DFT results

r2SCAN+U shifted to the HSE06 gap gives rhombohedral SrMnF6 [R-3] a long-wavelength refractive index of 1.55, an ε∞ of 2.42, a refractive index n (λ = 589 nm) of 1.57, a Δn (long-wavelength limit) of 0.008, a Δn(589 nm) of 0.009 and an Abbe coefficient of 41.
r2SCAN+rVV10 predicts that monoclinic AuTa2S6 [C2/m] has a second-order elastic constant C44 of 28.0 GPa, a second-order elastic constant C55 of 16.7 GPa, a second-order elastic constant C66 of 9.7 GPa, a second-order elastic constant C15 of 5.1 GPa, a second-order elastic constant C25 of 2.8 GPa and a second-order elastic constant C35 of 19.6 GPa.
r2SCAN meta-GGA gives hexagonal Y3Fe7B2 [P63/mmc] a minimum iron–boron bond distance d_min of 2.12 Å, a nearest-neighbour spacing d(Fe–Fe) of 2.56 Å, a minimum yttrium–boron bond distance d_min of 2.98 Å and a minimum yttrium–iron bond distance d_min of 3.00 Å.
r2SCAN meta-GGA gives monoclinic CuZn6Al2 [C2/m] a mean Cu Bader volume of 16.3 Å3, a mean Zn Bader volume of 15.9 Å3 and a mean Al Bader volume of 12.6 Å3.
r2SCAN meta-GGA predicts that hexagonal ZnHf3N2 [P63/mmc] has a free-carrier plasma frequency of 3.46 eV, a √⟨v_F²⟩ of 3.54 ×10⁵ m/s, a ρ·λ of 15.8 ×10⁻¹⁶ Ω m², a ħω_p,min of 3.43 eV, a highest plasma frequency ωp in any direction of 3.47 eV and a resistivity scaling figure of merit ρλ for the best axis of 15.0 ×10⁻¹⁶ Ω m².
r2SCAN meta-GGA predicts that monoclinic Sc4AsP2Se [P2/m] has a Vzz(As) of 0.35 ×10²¹ V/m², a (Vxx − Vyy)/Vzz at the As site of 0.54, a modulus of the arsenic nuclear quadrupole coupling e²Qq/h of 2.61 MHz, a highest NQR transition frequency for As of 1.37 MHz, a Vzz(Se) of -1.11 ×10²¹ V/m² and a (Vxx − Vyy)/Vzz at the Se site of 0.76.
r2SCAN+rVV10 gives rhombohedral Rb4La3SbS8 [R-3m] an average volume per atom of 29.6 Å³ per atom.
r2SCAN meta-GGA gives tetragonal FePd5S [P4/mmm] an average volume per atom of 15.0 Å³ per atom.
r2SCAN meta-GGA predicts that orthorhombic BaMg2Zn3 [Cmcm] has a ρλ along the worst axis of 21.6 ×10⁻¹⁶ Ω m².
r2SCAN meta-GGA predicts that monoclinic Zr4Mo2Ga3C3 [C2/c] has a DOS at the Fermi level of 0.32 per eV per atom.
r2SCAN meta-GGA gives cubic Ti4Co7Ge6 [Im-3m] an imaginary part of the interband dielectric function at 3 eV of 21 and an imaginary part of the interband dielectric function at 5 eV of 9.5.
r2SCAN+rVV10 gives NbVSe4 [P-6m2] (remark: metallic, and in good metals electrons carry most of the heat) a ratio of bulk modulus to shear modulus of 1.79, a longitudinal acoustic velocity of 3.58 km/s, a transverse elastic wave velocity vt of 2.03 km/s, an average elastic wave velocity vm of 2.25 km/s, a Debye temperature θD of 241 K and a minimum lattice thermal conductivity of 0.55 W m⁻¹ K⁻¹.